Simulation summary

Q: What does HISS give for a monoclinic In4GaPAs4(010) slab (Cm) (4.2 Å slab)?
A: The ionization energy is 5.8 eV.